First-principles data

Calculations on 2H-carborundum (space group P6$_3$mc) (-0.5% axial strain in the [11$\bar{2}$0] direction) with GFN1-xTB (tight binding) yield a strain energy E$_s$ of 0.313 meV/atom and a σ$_{uniaxial}$ (tensile > 0) of -1.772 GPa. Calculations on Co3InN (space group Pm-3m) with AM05 yield a volume per atom of 10.8 Å³ per atom.